| Formula | Space group | System | Method | Remark | Result |
|---|---|---|---|---|---|
| ZrP2O6F2 | P-3m1, No. 164 | 2D sheet, 1 layer thick | rev-vdW-DF2 | - | VBM depth below vacuum 8.19 eV |
| SnFe3Hf2 (10-10) | P63/mmc, No. 194 | d_slab = 8.8 Å | r2SCAN | - | work function φ 3.97 eV |
| hexagonal delafossite CuScO2 | - | tungsten substitutional on scandium (W_Sc), sublattice concentration 1/8 | r2SCAN | - | substitutional energy 6.78 eV |
| SrZnAsF | - | (100) film, about 8 Å thick | HSE06 | - | computed energy gap 1.76 eV |
| Li2CdTl | F-43m | (110) surface, 4.8 Å film | r²SCAN+D4 | - | N(E) within ~0.2 eV of E_F 0.344 states/eV per atom |
| SnV2 (110) | I4/mmm, No. 139 | d_slab = 6.9 Å | PET-OMat-S (machine-learned potential) | - | γ_surf 1.33 J/m^2 |
| TiWPt2Al4 | Pmm2 | - | OFR2 | - | N(E) within ~0.4 eV of E_F 0.538 states/eV per atom |
| LaKSSe (11-20) | R3m, No. 160 | d_slab = 10.8 Å | r2SCAN | - | computed minimum direct energy gap 2.361 eV |
| Cu3Ni4 (100) | I4/mmm, No. 139 | d_slab = 3.7 Å | PBEsol | - | γ_surf 2.37 J/m^2 |
| RhAuO2 (10-10) | P63/mmc, No. 194 | d_slab = 8.0 Å | HSE06 | - | electron affinity χ 4.26 eV |
| SnZn5Ti2 | Pbam, No. 55 | cadmium substitutional on zinc (Cd_Zn) (site 3 of 3), sublattice concentration 1/20 | GAM | doubtful: it includes the strain energy of another functional's geometry | substitutional energy 0.55 eV |
| ordered K0.5Li0.5Br | Cmcm, No. 63 | - | PBEsol | without LO-TO splitting | ω_max(Γ) 368 cm^-1 |
| AuTa8 (001) | I4/mmm, No. 139 | d_slab = 5.1 Å | r2SCAN | - | work function φ 3.72 eV |
| AgGa7 | Fm-3m | neutral H interstitial, 32-atom cell, Ag-rich | HSE06 | doubtful: it includes the strain energy of another functional's geometry | formation enthalpy 0.88 eV |
| PbHfO3 | P21/m | (010) surface, 8.6 Å film | TASK | - | electron affinity χ 0.97 eV |
| In3Pd2Sr2 (001) | C2/m, No. 12 | d_slab = 7.0 Å | r2SCAN | - | computed energy gap 0.00 eV |